Calculated properties

rhombohedral In4HgP4S in R3m | r²SCAN+rVV10 and r²SCAN (remark: signs depend on the cell's orientation) | piezoelectric strain coefficient (d15) -2.6 pC/N | piezoelectric strain coefficient (d22) -0.6 pC/N | piezoelectric strain coefficient (d31) -0.5 pC/N | piezoelectric strain coefficient (d33) 2.4 pC/N
Sr3NiScO6 in C2/c | r²SCAN+U | vibrational free energy (50 K) 56 meV/atom | vibrational free energy (100 K) 55 meV/atom | vibrational free energy (200 K) 45 meV/atom | vibrational free energy (298 K) 27 meV/atom | vibrational free energy (600 K) -67 meV/atom | vibrational free energy (1000 K) -248 meV/atom
triclinic Tl2SiS3 in P-1, for T = 300 K | r²SCAN+rVV10 | frequency below which heat is carried (50%) 20 cm-1 | frequency below which heat is carried (90%) 179 cm-1
CsTmCdTe3 in Cmcm | r²SCAN+rVV10 | rms displacement at 298 K (Cs, a) 0.150 Å | rms displacement at 298 K (Cs, b) 0.143 Å | rms displacement at 298 K (Cs, c) 0.181 Å | rms displacement at 298 K (Tm, a) 0.103 Å | rms displacement at 298 K (Tm, b) 0.132 Å | rms displacement at 298 K (Tm, c) 0.106 Å
orthorhombic InSr2SbSe5 in Cmc21 | r²SCAN and r²SCAN+rVV10 (remark: has imaginary modes) | electronic permittivity 8.11 | refractive index 2.85 | birefringence 0.382 | reflectance below the gap 0.231 | electronic polarisability 41.8 Å³ per formula unit | highest polar longitudinal frequency 248 cm-1
orthorhombic Rb3CsSe2 in Pmc21 | r²SCAN+rVV10 | mean on site force constant (Cs) 24 N/m | mean on site force constant (Rb) 30 N/m | mean on site force constant (Se) 42 N/m
half-Heusler TiPdSn in F-43m, electrons | HSE06+SOC | highest power factor over relaxation time (300 K) 13 ×10¹⁰ W/(m K² s) | highest power factor over relaxation time (600 K) 33 ×10¹⁰ W/(m K² s) | highest power factor over relaxation time (900 K) 58 ×10¹⁰ W/(m K² s)
cubic MnCo3Te4 in P-43m | r²SCAN | rms displacement along one axis at 0 K (Co) 0.048 Å | rms displacement along one axis at 0 K (Mn) 0.048 Å | rms displacement along one axis at 0 K (Te) 0.041 Å